{"compound": "Ca2InTaO6", "space_group": "I4/m, #87", "method": "r²SCAN", "volume per atom [Å3/atom]": 12.7}
{"compound": "LiNiPtGa4", "space_group": "P4/mmm, #123", "method": "r²SCAN", "volume per atom [Å3/atom]": 14.4}